First-principles data

r2SCAN+rVV10 predicts that a surface Cu atom (bonded to 9 Cu, and to C of the adsorbate; 0.1 Å above the adsorbate-free surface's top heavy atom; one of 3 alike) beside the adsorbed product of the step InMe3 → InMe2* + Me* on bare Cu(111) surface (adsorbed at a surface density of 1.14 × 10¹⁴ per cm²) (remark: the product may have lower forms) has a shortest Cu-Cu bond distance of 2.49 Å, a d$_{max}$(Cu–Cu) of 2.55 Å and a distance from surface Cu to the bonded C atom of the adsorbate of 2.21 Å.